compound, space group, method, result
FrCuCmS3, Cmcm, HSE06, computed band gap in one spin channel 3.97 eV
Sc5Mg4Ag, P4/mmm, r²SCAN, C11 81.7 GPa; C12 44.7 GPa; C13 48.2 GPa; C33 65.6 GPa; C44 54.6 GPa; C66 55.0 GPa
Li2MnH5, Pmn21, r²SCAN, E_f -0.21 eV/atom
TeOF2, P2_1, r²SCAN, hole effective mass along b 2.0 m_0; hole mass 36° off the a-axis 4.0 m_0; effective mass of holes at 36° to the ab-plane normal 7.0 m_0